First-principles data

AgMg2GaTe4 [No. 121] by PBEsol => Debye temperature from elastic wave velocities 178.5 K
Si3GeSn2 [I-4m2] by LDA => Debye temperature from elastic wave velocities 358.7 K
Zr3GaN [No. 63] by PBEsol => Debye temperature from elastic wave velocities 467.1 K
FePdAl2 [No. 123] by PBEsol => Debye temperature from elastic wave velocities 539.1 K
Cs2Ge2O3 [No. 166] by LDA => Debye temperature from elastic wave velocities 259.6 K
ZrTiSb2 [R-3m] by PBEsol => Debye temperature from elastic wave velocities 288.6 K
K2SeI4 [No. 139] by PBEsol => Debye temperature from elastic wave velocities 112.7 K
PbCdSnS3 [P3m1] by PBEsol => Debye temperature from elastic wave velocities 238.4 K
RbK2InCl4 [No. 10] by PBEsol => Debye temperature from elastic wave velocities 185.9 K
Pb2GeSi [No. 24] by PET-OMAD-S (machine-learned potential) => Debye temperature from elastic wave velocities 163.4 K
In4PAs3 [No. 12] by PBEsol => Debye temperature from elastic wave velocities 255.2 K
Mg2ZnSTe2 [No. 44] by PBEsol => Debye temperature from elastic wave velocities 216.0 K
Tl2FBr [No. 166] by PBEsol => Debye temperature from elastic wave velocities 110.9 K
RbAlS2 [No. 15] by PBEsol => Debye temperature from elastic wave velocities 199.3 K
RbSnAs [No. 156] by PBEsol => Debye temperature from elastic wave velocities 184.8 K
WIr [No. 123] by PBEsol => Debye temperature from elastic wave velocities 424.4 K